DFT results

harmonic transition-state theory on optB88-vdW//rev-vdW-DF2 gives adsorbed NH3 + adsorbed Cl → adsorbed NH2 + adsorbed HCl on Al-terminated θ-CuAl2(001) (remark: the same calculation in rev-vdW-DF2 missed its lab check on barriers) a base-10 logarithm of the per-site reverse rate constant in s⁻¹ at 300 °C and unit coverages of 7.7.